DFT results

- GaYSi2 in No. 123: HSE06 theoretical bandgap energy 0.00 eV
- La2Rh3Pt in R-3m: HISS+SOC theoretical bandgap energy 0.00 eV
- AuAgLaMg in No. 160: r2SCAN+SOC theoretical bandgap energy 0.00 eV
- WSi in P4/nmm: sX-LDA theoretical bandgap energy 0.00 eV
- AuCuRhSc in No. 47, on the lattice of ScRhPtAu: HSE06 theoretical bandgap energy 0.00 eV
- Zn3CdSTe3 in No. 38: evGW0@r2SCAN theoretical bandgap energy 1.89 eV
- post-perovskite MgSiO3, +1.12% shear strain between [010] and [100]: TM theoretical bandgap energy 5.17 eV; vs measured: unstrained MgSiO3 (enstatite, Pbca): band gap = 8.8 eV (300 K, normal-incidence specular reflectance)
- Ba3B2Ti3O12 in No. 189, -0.8% biaxial strain in the (0001) plane: mBJ theoretical bandgap energy 3.09 eV
- GaInO3 in No. 155: LDA theoretical bandgap energy 1.67 eV; vs measured: GaInO3 (β-Ga2O3 type, C2/m): band gap = 3.3 eV (approximate)
- Na2KCsSe2 in No. 99: HSE06 theoretical bandgap energy 2.86 eV
- AlB2PAs2 in No. 44, +1.2% uniaxial strain along [010]: HSE06 theoretical bandgap energy 1.35 eV
- RhMoW6 in No. 65: HSE06 theoretical bandgap energy 0.00 eV